First-principles data

Calculations on Ag2NO3F [P-6m2, No. 187] with r²SCAN yield a magnetization M of 0.00 μB/atom.
Calculations on La2Sr3Sb4 [Pc, No. 7] with r²SCAN yield a magnetization M of 0.00 μB/atom.
With r2SCAN+rVV10, we obtain for Sc3Se3S [Pm-3m, No. 221] a magnetization M of 0.00 μB/atom.
With r²SCAN, we obtain for MnCoNaRbSe3 [P2_1/m, No. 11] a magnetization M of 0.00 μB/atom.